First-principles data

At the r²SCAN+rVV10+SOC level, substitutional Ca on the Ta site (Ca_Ta) (site 1 of 2) in 4Hb-tantalum disulfide in P63/mmc, #194 (1 in 12) shows a density of states N(E) averaged over approximately E_F ± 0.4 eV of 0.439 states/eV per atom.
At the LDA level, a (010) film of Ga2PSb (about 7 Å thick ({11-20} on the underlying hexagonal axes), with In for the outermost Ga) shows a workfunction of 4.54 eV.
At the r²SCAN+D3(BJ) level, substitutional vanadium on the Te site (site 3 of 3) in α-arsenic telluride in C2/m, #12 (1 in 18) (remark: doubtful: the moment doesn't fit the electron count, so bands are partly filled on this k-mesh) shows a total spin moment m_s of the cell of 1.517 μ_B and a max. atomic spin moment m_s of 2.314 μ_B.
At the PBEsol level, ZrTi4Mn in C2/m shows a bulk modulus B_0 of 128 GPa.
At the optB88-vdW level, a neutral Sc vacancy (V_Sc) (4-fold site) in monoclinic S2SbSc4 in P21/m, #11 (28-atom cell, from the pure elements) (remark: doubtful: it includes the strain energy of another functional's geometry) shows a formation enthalpy of 1.62 eV.
At the PBEsol level, the (100) surface of orthorhombic AlAs3BGa in Imm2, #44 (11.3 Å film) shows a surface energy σ of 0.72 J m-2.
According to r2SCAN, cubic palladium diselenide in Pa-3, #205 has a density of states N(E) averaged over approximately E_F ± 0.4 eV of 0.540 states/eV per atom.
According to LDA, tetragonal AgVZr in P4/nmm, #129 has a density of states N(E) averaged over approximately E_F ± 0.4 eV of 0.919 states/eV per atom.
According to r2SCAN, substitutional Zn on the Al site (Zn_Al) in rhombohedral AlCu2GaSc4 in R-3m, #166 (1 in 4) has a length of lattice vector a of 4.670 Å, a unit cell dimension c of 23.00 Å, a mean dopant-site bond length (CN = 14) of 3.027 Å and a relative change in volume per atom of -0.459 %.
According to r²SCAN+rVV10, substitutional Cu on the Fe site (Cu_Fe) in cubic perovskite strontium ferrate(IV) in Pm-3m, #221 (1 in 8) (remark: doubtful) has a density of states N(E) averaged over approximately E_F ± 0.4 eV of 0.147 states/eV per atom, a spin polarisation near the Fermi level of 17.60 %, a total spin moment m_s of the cell of 25.16 μ_B and a max. atomic spin moment m_s of 3.231 μ_B.
At the PBEsol level, a neutral H interstitial in Hf2NiSi2 in C2/m (30-atom cell, from the pure elements) shows a formation enthalpy of -0.48 eV.
According to HSE06, substitutional Ga on the Sn site (Ga_Sn) (site 2 of 4) in monoclinic Ge3Si2Sn2 in Cm, #8 (1 in 12) has a computed energy gap between occupied and unoccupied states of 0.000 eV.